According to diffusion Monte Carlo on cohesion (with LDA's fixed nodes), ZrMgN2 (space group R-3m) has a cohesive energy E_coh from diffusion quantum Monte Carlo of 5.89 eV atom⁻¹. According to diffusion Monte Carlo on cohesion (with LDA's fixed nodes), SrHI (space group P4/nmm) has a cohesive energy E_coh from diffusion quantum Monte Carlo of 3.21 eV atom⁻¹. Measurements on MgF2 (P42/mnm) find a cohesive energy of 336.82 kcal/mol (single crystal, atomization enthalpy at 298.15 K). At the diffusion Monte Carlo on cohesion (with LDA's fixed nodes) level, magnesium fluoride (MgF2) (space group Pn-3m) shows a cohesive energy E_coh from diffusion quantum Monte Carlo of 4.72 eV atom⁻¹. At the diffusion Monte Carlo on cohesion (with LDA's fixed nodes) level, ZrBaN2 (space group P4/nmm) shows a cohesive energy E_coh from diffusion quantum Monte Carlo of 5.87 eV atom⁻¹. According to diffusion Monte Carlo on cohesion (with LDA's fixed nodes), aluminum monoxycarbide (Al2CO) (space group Pna21) has a cohesive energy E_coh from diffusion quantum Monte Carlo of 5.84 eV atom⁻¹. According to diffusion Monte Carlo on cohesion (with LDA's fixed nodes), Cs3C2Br (space group Cm) has a cohesive energy E_coh from diffusion quantum Monte Carlo of 3.65 eV atom⁻¹. At the diffusion Monte Carlo on cohesion (with LDA's fixed nodes) level, Mg3SeS2 (space group Cc) shows a cohesive energy E_coh from diffusion quantum Monte Carlo of 3.81 eV atom⁻¹. At the diffusion Monte Carlo on cohesion (with LDA's fixed nodes) level, chalcopyrite MgSiN2 (space group I-42d) shows a cohesive energy E_coh from diffusion quantum Monte Carlo of 5.32 eV atom⁻¹. According to diffusion Monte Carlo on cohesion (with LDA's fixed nodes), Ag3HSe2O8 (space group P-1) has a cohesive energy E_coh from diffusion quantum Monte Carlo of 3.23 eV atom⁻¹. According to diffusion Monte Carlo on cohesion (with LDA's fixed nodes), Ba2SiAs4 (space group I-42d) has a cohesive energy E_coh from diffusion quantum Monte Carlo of 3.73 eV atom⁻¹. At the diffusion Monte Carlo on cohesion (with LDA's fixed nodes) level, Cs3SiSe3 (space group C2/m) shows a cohesive energy E_coh from diffusion quantum Monte Carlo of 3.35 eV atom⁻¹. According to diffusion Monte Carlo on cohesion (with LDA's fixed nodes), Cs9C2N2I7 (space group P2/m) has a cohesive energy E_coh from diffusion quantum Monte Carlo of 3.43 eV atom⁻¹. At the diffusion Monte Carlo on cohesion (with LDA's fixed nodes) level, Zr4Y2O11 (space group Cm) shows a cohesive energy E_coh from diffusion quantum Monte Carlo of 7.59 eV atom⁻¹. According to diffusion Monte Carlo on cohesion (with LDA's fixed nodes), 1T-Sc2CCl2 (space group P-3m1) has a cohesive energy E_coh from diffusion quantum Monte Carlo of 5.34 eV atom⁻¹. According to diffusion Monte Carlo on cohesion (with LDA's fixed nodes), chlorine trifluoride (ClF3) (space group Pnma) has a cohesive energy E_coh from diffusion quantum Monte Carlo of 1.44 eV atom⁻¹. According to diffusion Monte Carlo on cohesion (with LDA's fixed nodes), BeMgC (space group P4/nmm) has a cohesive energy E_coh from diffusion quantum Monte Carlo of 4.09 eV atom⁻¹. At the diffusion Monte Carlo on cohesion (with LDA's fixed nodes) level, cesium cyanide (CsCN) (space group R3m) shows a cohesive energy E_coh from diffusion quantum Monte Carlo of 4.80 eV atom⁻¹. According to diffusion Monte Carlo on cohesion (with LDA's fixed nodes), aluminum orthoborate (AlBO3) (space group P21/c) has a cohesive energy E_coh from diffusion quantum Monte Carlo of 6.62 eV atom⁻¹. According to diffusion Monte Carlo on cohesion (with LDA's fixed nodes), TeO2F2 (space group P21/c) has a cohesive energy E_coh from diffusion quantum Monte Carlo of 3.14 eV atom⁻¹. At the diffusion Monte Carlo on cohesion (with LDA's fixed nodes) level, barium fluorosilicate (BaSiF6) (space group R-3m) shows a cohesive energy E_coh from diffusion quantum Monte Carlo of 5.37 eV atom⁻¹. At the diffusion Monte Carlo on cohesion (with LDA's fixed nodes) level, Al2Sb3F15 (space group P31m) shows a cohesive energy E_coh from diffusion quantum Monte Carlo of 4.40 eV atom⁻¹. At the diffusion Monte Carlo on cohesion (with LDA's fixed nodes) level, Li2KCs2I5 (space group Pnma) shows a cohesive energy E_coh from diffusion quantum Monte Carlo of 2.86 eV atom⁻¹. At the diffusion Monte Carlo on cohesion (with LDA's fixed nodes) level, cesium strontium bromide (CsSrBr3) (space group Pnma) shows a cohesive energy E_coh from diffusion quantum Monte Carlo of 3.68 eV atom⁻¹. At the diffusion Monte Carlo on cohesion (with LDA's fixed nodes) level, Al2SrSiO3N2 (space group P212121) shows a cohesive energy E_coh from diffusion quantum Monte Carlo of 6.08 eV atom⁻¹.